Simulation summary

reactant complex of the gas-phase ligand exchange Ru(CH3)Cp(CO)2 + AlH3 → RuHCp(CO)2 + AlH2(CH3), singlet; ωB97X-D3(BJ); entropy at 298 K and 1 bar relative to the separated reactants -139.6 J/(mol K); total Hirshfeld charge on the first reactant's atoms 0.21 e
an intermediate of the gas-phase oxidative addition Mo(CH2CHCH2)Cp(CO) + H2 → MoH2(CH2CHCH2)Cp(CO), singlet, with both the old and the new bonds; ωB97X-D3(BJ); entropy at 298 K and 1 bar relative to the separated reactants -121.8 J/(mol K); total Hirshfeld charge on the first reactant's atoms -0.01 e
the product complex of the gas-phase reaction RuCp2 + Si(CH3)(OSiH3)3 → Ru(CH3)Cp + Si(OSiH3)3(cyclo[CHCHCHCHCH]), singlet; second reactant: a molecular model of a methyl; surface modeled: a low-k organosilicate; ωB97X-D3(BJ); entropy at 298 K and 1 bar relative to the separated reactants -185.3 J/(mol K); total Hirshfeld charge on the first reactant's atoms 0.16 e
the product complex of the gas-phase abstraction WCl5 + CH3 → WCl4 + CH3Cl, triplet; ωB97X-D3(BJ); entropy at 298 K and 1 bar relative to the separated reactants -126.3 J/(mol K); total Hirshfeld charge on the first reactant's atoms -0.15 e; net spin population on the first reactant's atoms 1.99
reactant complex (RC) for the ligand-exchange reaction RhCl3 + AlI3 → RhCl2I + AlClI2 in the gas phase, singlet; ωB97X-D3(BJ) (remark: a ground state's spin is unsure); entropy at 298 K and 1 bar relative to the separated reactants -162.0 J/(mol K)
the reactant complex of the gas-phase reaction MoCl5 + cyclo[OSiH2OSiH2] → Mo(OSiH2OSiH2Cl)Cl4, doublet; second reactant: a molecular model of a siloxane ring of two Si; surface modeled: silica; ωB97X-D3(BJ); entropy at 298 K and 1 bar relative to the separated reactants -162.2 J/(mol K); total Hirshfeld charge on the first reactant's atoms -0.07 e; net spin population on the first reactant's atoms 1.00
intermediate of the gas-phase oxidative addition Ir(EtCp) + CH4 → IrH(EtCp)(CH3), triplet, with both the old and the new bonds; ωB97X-D3(BJ); entropy at 298 K and 1 bar relative to the separated reactants -135.2 J/(mol K); Ir-H distance (additional bond between the two reactants) 2.00 Å; Ir-H Mayer bond order (additional bond between the two reactants) 0.17; total Hirshfeld charge on the first reactant's atoms -0.10 e; net spin population on the first reactant's atoms 1.85
reactant complex (RC) for the insertion reaction WCl5 + SiCl2 → W(SiCl3)Cl4 in the gas phase, doublet; ωB97X-D3(BJ); entropy at 298 K and 1 bar relative to the separated reactants -163.9 J/(mol K); W-Cl distance (additional bond between the two reactants) 2.49 Å; W-Cl Mayer bond order (additional bond between the two reactants) 0.56; total Hirshfeld charge on the first reactant's atoms 0.03 e; net spin population on the first reactant's atoms 0.95
the reactant complex of the gas-phase reaction WCl5 + HOSiH2OSiH2OH → W(OSiH2OSiH2OH)Cl4 + HCl, doublet; second reactant: a molecular model of a pair of neighbouring silanols; surface modeled: silica; ωB97X-D3(BJ); entropy at 298 K and 1 bar relative to the separated reactants -183.5 J/(mol K); total Hirshfeld charge on the first reactant's atoms -0.22 e; net spin population on the first reactant's atoms 0.98
product complex of the gas-phase ligand exchange Pt(MeCp)(CH3)3 + AlCl3 → Pt(MeCp)(CH3)2Cl + Al(CH3)Cl2, singlet; ωB97X-D3(BJ); entropy at 298 K and 1 bar relative to the separated reactants -186.3 J/(mol K); total Hirshfeld charge on the first reactant's atoms 0.27 e
reactant complex (RC) for the ligand-exchange reaction SiH2Cl2 + AlI3 → SiH2ClI + AlClI2 in the gas phase, singlet; ωB97X-D3(BJ); entropy at 298 K and 1 bar relative to the separated reactants -154.3 J/(mol K); total Hirshfeld charge on the first reactant's atoms 0.20 e
intermediate of the gas-phase reaction HN(CH3)2 + Si(OCH3)(OSiH3)3 → CH3OH + Si(OSiH3)3(N(CH3)2), singlet, whose only reacting bonds are the old H-N and the new Si-N; second reactant: a molecular model of a methoxy group; surface modeled: silica; ωB97X-D3(BJ); entropy at 298 K and 1 bar relative to the separated reactants -227.9 J/(mol K); total Hirshfeld charge on the first reactant's atoms 0.39 e